Computed values

monoclinic Ga5InSe5S (Cm) by PET-OMAD-S+D3(BJ) (machine-learned potential) → GH 22.76 GPa, Young's modulus (Voigt–Reuss–Hill average) 56.97 GPa, Poisson's ratio from the Hill-averaged bulk and shear moduli 0.252
tetragonal AgCu3Th4As4O4 (I-42m) by MACE-MPA-0 (machine-learned potential) → GH 59.35 GPa, Young's modulus (Voigt–Reuss–Hill average) 154.0 GPa, maximum phonon frequency at Γ (simulation cell) 473.4 cm^-1, ΔH_mix relative to ThCuAsO (P4/nmm) and ThAgAsO (P4/nmm) 11.26 meV atom⁻¹, Poisson's ratio from the Hill-averaged bulk and shear moduli 0.297, vL (polycrystal) 4.604 km/s